Relaxed structures from a DFT study of cleavage through a sheet of Pb on Rh sites in the (111) plane of Rh (Fm-3m); 4.0 Pb per nm² or 1 per 4 primitive cells of the plane, neutral cell, cut between atomic planes 2.19 Å apart

They can include metastable forms, forms that only their symmetry keeps from distorting, and reference structures, such as a clean host or a free molecule. Many lattices were held, and may come from another functional. Learned potentials proposed many of the starting structures, and made any amorphous part.

A slab (1 Pb and 27 Rh atoms), relaxed in r2SCAN with the first 4 atoms held:
28
Lattice="5.3743 0 0 2.6871 4.6543 0 0 0 25.7" pbc="T T F"
Rh 1.344 0.775 12.832
Rh 4.031 0.775 12.832
Rh 2.688 3.102 12.832
Rh 5.375 3.102 12.832
Rh 1.344 0.775 6.296
Rh 4.031 0.773 6.302
Rh 2.685 3.104 6.302
Rh 5.377 3.104 6.302
Rh 2.688 1.551 8.442
Rh 5.374 1.551 8.442
Rh 4.031 3.877 8.442
Rh 6.718 3.878 8.447
Rh 0.002 0 10.623
Rh 2.686 0 10.623
Rh 1.344 2.325 10.623
Rh 4.031 2.327 10.627
Rh 2.688 1.551 15.038
Rh 5.374 1.551 15.038
Rh 4.031 3.878 15.038
Rh 6.718 3.878 15.006
Rh 0.012 0.006 17.223
Rh 2.676 0.006 17.223
Rh 1.344 2.314 17.223
Rh 4.031 2.327 17.227
Rh 4.031 0.781 19.354
Rh 2.692 3.1 19.354
Rh 5.37 3.1 19.354
Pb 1.344 0.775 20.169

A periodic cell of the crystal with a sheet of the guest (PbRh27), relaxed in r2SCAN:
{"group": "R-3m", "cell": {"a": 5.374, "c": 46.661}, "sites": [["Pb", "3a", 0, 0, 0], ["Rh", "6c", 0, 0, 0.143], ["Rh", "6c", 0, 0, 0.2854], ["Rh", "6c", 0, 0, 0.43], ["Rh", "9e", 0, 0.5, 0], ["Rh", "18h", 0.0004, 0.5002, 0.8569], ["Rh", "18h", 0.0006, 0.5003, 0.4291], ["Rh", "18h", 0.0057, 0.5028, 0.284]]}
